Simulation summary

AgMg2AlS4 (space group Pmn21), (230) surface
functional: r2SCAN+rVV10
surface energy: 0.66 J/m2

BaIn2Te4 (space group Cccm, orthorhombic)
functional: HSE06
calculated band gap: 1.66 eV

MgRhBi (space group F-43m, cubic)
functional: r2SCAN+rVV10, with independent particles
film's extinction coefficient k at 193 nm: 2.06
film's refractive index n at 193 nm: 2.13
thickness for an optical density of 3 at 193 nm: 51 nm

Tl2CeCu2S4 (space group C2/m, monoclinic), wavelength: 850, thickness: 1500, diameter: 30, bias: 3, gap: HSE06, bands: hse06
functional: a photodiode's simulation (drift-diffusion, with HSE06's gap and carriers and r2SCAN's spectrum)
quantum efficiency at 850 nm: 0.00 %
bandwidth-efficiency product: 0.00 GHz

K4ZnBi2 (space group C2221, orthorhombic)
functional: r2SCAN
density: 3.70 g/cm³
energy above competing phases: -30 meV/atom
cohesive energy: 1.84 eV/atom

cobalt titanate (space group R-3, rhombohedral)
functional: r2SCAN+rVV10
density: 5.09 g/cm³
energy above competing phases: 1 meV/atom
cohesive energy: 6.19 eV/atom
experiment: density 4.986 g/cm³ (ilmenite type, 298 K, X-ray diffraction)

ScCo (space group Pm-3m)
functional: r2SCAN
density: 5.58 g/cm³
energy above competing phases: -80 meV/atom
cohesive energy: 4.66 eV/atom
states at Fermi level: 0.29 per eV per atom

ScAsTe (space group Pnma, orthorhombic)
functional: r2SCAN
density: 6.09 g/cm³
energy above competing phases: 53 meV/atom
cohesive energy: 4.16 eV/atom

CsScO2 (space group Fd-3m)
functional: G0W0 with spin-orbit coupling
calculated band gap: 5.23 eV

Ti2MoIn (space group P4/mmm)
functional: r2SCAN
resistivity at 300 K of a square wire 8 nm wide in r2SCAN, with any correction for spin-orbit coupling: 50.8 μΩ cm
Drude lifetime of the electrons at 300 K in r2SCAN, with any correction for spin-orbit coupling: 10.0 fs
phonon-limited resistivity at 77 K by Ziman's formula: 4.72 μΩ cm
plasma energy in r2SCAN, with any correction for spin-orbit coupling: 3.72 eV
rise of the phonon-limited resistivity with temperature at 300 K in r2SCAN, with any correction for spin-orbit coupling: 0.372 % per K
ratio of the highest to the lowest resistivity by direction in r2SCAN, with any correction for spin-orbit coupling: 1.16

RbLuZnSe3 (space group Cmcm)
functional: r2SCAN+rVV10
formation energy: -1.59 eV/atom

Fe13Si2 (space group P-1, triclinic), (01-1)-oriented surface
functional: r2SCAN
surface energy: 2.49 J/m2

TlSeS2 (space group P1)
functional: AMSET without the carriers' screening of phonons (r2SCAN's bands fitted to HSE06's, with spin-orbit coupling)
Seebeck coefficient with 10¹⁹ electrons per cm³ at 900 K by AMSET: -415 μV/K
rate at which polar phonons scatter electrons in the pure crystal at 900 K: 417.1 per ps
share of polar phonons in the pure crystal's scattering of electrons at 900 K: 84 %

CaMo2O4 (space group I-4m2, tetragonal)
functional: r2SCANh
calculated least direct gap: 2.04 eV
density: 5.88 g/cm³
energy above competing phases: 129 meV/atom

MnCo8 (space group I4/mmm, tetragonal)
functional: Meep, on r2SCAN
wire-grid extinction ratio at 365 nm: 30.8 dB
wire-grid transmittance at 365 nm: 69 %

ZrPd7 (space group P4/mmm, tetragonal)
functional: r2SCAN
root-mean-square Fermi velocity: 3.24 10⁵ m/s
plasma frequency along a: 4.27 eV
plasma frequency along b: 4.27 eV
plasma frequency along c: 3.32 eV

Ti5Ru (space group P4/mmm, tetragonal)
functional: r2SCAN
formation energy: -0.23 eV/atom

Bi3Sb (space group R3m, rhombohedral)
functional: vdW-DF-cx
calculated band gap: 0.00 eV

Mg6HgMnO8 (space group P4/mmm, tetragonal)
functional: r2SCAN+U
magnetic moment: 0.00 μB/atom

Zr21S8 (space group I4/m, tetragonal)
functional: r2SCAN, for the best-conducting or the mean polarisation
remark: above a zero of ε1 at 2.24 eV that is too damped to count
energy of the lowest plasmon for the best-conducting or the mean polarisation: 18.56 eV

Sc5S2 (space group C2/c, monoclinic)
functional: r2SCAN
bulk modulus: 76 GPa

Ca2Cu2Sn3 (space group Cmcm, orthorhombic)
functional: r2SCAN
magnetic moment: 0.00 μB/atom

ordered AlSb0.5As0.5 (space group I-42d, tetragonal)
functional: r2SCAN+rVV10
calculated band gap: 1.52 eV

Sr3Mo2O9 (space group R-3c, rhombohedral)
functional: r2SCAN
volume: 13.2 Å³/atom